Pb₂TiSnO₆ (space group Pmm2) | PBE | CBM effective mass 0.36 m₀
CuNbO₃ (space group R3̄c), uniaxially strained by -1% along [112̄0] | PBE | energy relative to the unstrained structure 0.432 meV atom⁻¹ | σ_uniaxial (tensile > 0) -1.161 GPa
Sr2HfSnO6 (space group I4/m) | MACE-MPA-0 (machine-learned potential) | frequency of the lowest Γ-point optical mode (negative values denote imaginary frequencies) -75.24 cm-1
CoCu₂ (space group I4/mmm), biaxial ε_∥ = +1%, (110) plane | MEAM (force field) | V/N 11.8 Å³/atom